DFT results

With HSEsol, we obtain for monoclinic Mn₂PBr (space group Cm, No. 8) (uniaxially strained by -2% along [100]) a maximum spin magnetic moment on a single atom of 4.158 Bohr magnetons.
Calculations on rhombohedral MnCl₂ (space group R3̄m, No. 166) (keeping the NiCl₂ lattice) with LDA yield a maximum spin magnetic moment on a single atom of 4.244 Bohr magnetons.
Calculations on rhombohedral SrFe₂HfO₆ (space group R3, No. 146) ((0001)-plane biaxial strain: +3%) with mBJ yield a maximum spin magnetic moment on a single atom of 4.037 Bohr magnetons.
Calculations on Eu2CdZn (space group P4/mmm) (at 1 GPa) with r²SCAN yield a maximum spin magnetic moment on a single atom of 6.509 Bohr magnetons.
Calculations on hexagonal CaCo₆Sb₃As (space group P6̄m2, No. 187) with PBE yield a maximum spin magnetic moment on a single atom of 0.340 Bohr magnetons.
Calculations on trigonal Ti₂VS₂Se₄ (space group P3m1, No. 156) with HSE06 yield a maximum spin magnetic moment on a single atom of 1.357 Bohr magnetons.
Calculations on tetragonal MoO₂ (initial space group P21/c) with PBE yield a maximum spin magnetic moment on a single atom of 1.810 Bohr magnetons and a total energy with respect to the rutile-type structure of 0.000 meV atom⁻¹.
Calculations on Mn3S2Te (space group P3m1) (on the lattice of Cd3S2Te) with optB86b-vdW yield a maximum spin magnetic moment on a single atom of 4.419 Bohr magnetons.
With PBE, we obtain for monoclinic Co₂GeWO₇ (space group Cm, No. 8) a maximum spin magnetic moment on a single atom of 2.533 Bohr magnetons.
Calculations on rhombohedral TiBiFe₂O₆ (space group R3, No. 146) ((0001)-plane biaxial strain: +1%) with PBEsol yield a maximum spin magnetic moment on a single atom of 3.546 Bohr magnetons, a strain energy of 1.656 meV atom⁻¹ and an average in-plane stress (tensile positive) of 2.514 GPa.
Calculations on orthorhombic NaCoO₂ (space group Pmmn, No. 59) (uniaxially strained by +2% along [001]) with SCAN yield a maximum spin magnetic moment on a single atom of 1.839 Bohr magnetons.
With HSE03, we obtain for tetragonal CaMnAsBi (space group I4/mmm, No. 139) a maximum spin magnetic moment on a single atom of 4.125 Bohr magnetons.
Calculations on trigonal WVSeTe₃ (space group P3m1, No. 156) (keeping the WMoSeTe₃ lattice) with rev-vdW-DF2 yield a maximum spin magnetic moment on a single atom of 0.796 Bohr magnetons.
With PBE, we obtain for MnFe10Cu4Ge5 (space group R-3m) a maximum spin magnetic moment on a single atom of 2.580 Bohr magnetons.
With MS2, we obtain for a sheet of GeCrTe3 a maximum spin magnetic moment on a single atom of 2.753 Bohr magnetons.
Calculations on MnSe (space group Pmc21) with r²SCAN yield a maximum spin magnetic moment on a single atom of 4.174 Bohr magnetons.